Sm4Cd2PdPtO12 (R3) / DFT (r2SCAN) (remark: 4f moments left out) / net magnetic moment μ 0.0 μB/atom